Simulation summary

Within DFT (LDA), the (001) surface of MnP-type NiSi (space group Pnma) (5.6 Å film) is found to have a WF of 4.39 eV. As measured, NiSi (Pnma) has a work function of 4.82 eV.
The (001) surface of β-FeB (space group Pnma) (5.9 Å film) was studied in DFT (LDA), where its WF equals 5.11 eV. When FeB (Pnma) is measured, the work function is 3.6 eV.
The (11-20) facet of trigonal NiCo2SiGe (space group P3m1, trigonal) (3.8 Å film) was studied in rSCAN, where its WF equals 4.83 eV.
A (0001) film of elemental lead (about 15 Å thick, with Ge for the outermost Pb) was studied in DFT-PBEsol, where its WF equals 4.39 eV.
The (10-10) surface of NiAs-type VP (space group P63/mmc) (13.6 Å film) was studied in DFT-PBE, where its WF equals 4.77 eV.
Within rev-vdW-DF2, a sheet of monoclinic HfZrS2Te2 (space group Pm, monoclinic) (1 layer) (remark: doubtful) is found to have a WF of 4.84 eV.
An As-on-Te substitution (AsTe) in a sheet of cupric telluride (1 in 16) was studied in r2SCAN+D4 (remark: doubtful), where its WF equals 4.71 eV.
The (110) facet of Heusler ScCu2In (space group Fm-3m, cubic) (9.1 Å film) was studied in DFT-r2SCAN, where its WF equals 4.11 eV.
A (111) film of dimagnesium stannide (about 12 Å thick, with Hg for the outermost Mg) was studied in DFT-PBE, where its WF equals 4.10 eV.
Within DFT-PBEsol, a (100) film of Pd2GaSb (about 7 Å thick (on the ordered crystal's own axes), with Bi for the outermost Sb) is found to have a WF of 4.38 eV.
Within DFT-r2SCAN, the (100) surface of BaSrCuO3 (space group Pmmn) (7.4 Å film) (remark: doubtful) is found to have a WF of 2.39 eV.
The (11-20) surface of NiCu (space group P-6m2) (4.9 Å film) was studied in DFT-r2SCAN (remark: doubtful), where its WF equals 4.39 eV.
Within DFT-PBEsol, the (100) facet of monoclinic ZrTiGeSi3 (space group C2, monoclinic) (6.5 Å film) is found to have a WF of 4.12 eV.
Within PBE+D3(BJ), a sheet of SnGeBi2Sb2Se8 (remark: doubtful) is found to have a WF of 5.46 eV.
The (110) facet of orthorhombic Fe2CoNiB2 (space group Fmm2, orthorhombic) (5.3 Å film) was studied in DFT-PBEsol, where its WF equals 4.63 eV.
The (10-10) surface of TaNb5N6 (space group P-62m) (8.9 Å film) was studied in RPBE, where its WF equals 3.48 eV.
Within DFT-r2SCAN, the (10-10) facet of hexagonal molybdenum mononitride (space group P6_3/mmc, hexagonal) (4.9 Å film) is found to have a WF of 4.48 eV. Measurements on MoN (phase not stated) find a work function of 5.33 eV (capacitor top electrode material).
The (11-20) facet of hexagonal Ni4InSb (space group P-6m2, hexagonal) (6.3 Å film) was studied in vdW-DF-cx, where its WF equals 4.51 eV.
The (11-20) facet of rhombohedral NbSiC2 (space group R3m, rhombohedral) (9.6 Å film) was studied in DFT (LDA), where its WF equals 4.31 eV.
Within DFT-r2SCAN, the (010) facet of orthorhombic Sc2Pt3Si2 (space group Pbam, orthorhombic) (8.7 Å film) is found to have a WF of 3.75 eV.
An As-on-Te substitution (AsTe) in a sheet of TiPtSe3Te (12.5% As) was studied in DFT-PBEsol (remark: doubtful), where its WF equals 4.57 eV.
A sheet of trigonal triniobium octachloride (space group P-3m1, trigonal) (2 layers) was studied in DFT (LDA), where its WF equals 4.88 eV.
Within DFT-PBEsol, the (10-10) facet of trigonal Al2Cu (space group P-3m1, trigonal) (7.4 Å film) is found to have a WF of 4.15 eV.
The (110) surface of ZrTiN2 (space group P4/mmm) (11.0 Å film) was studied in DFT-PBEsol, where its WF equals 2.48 eV.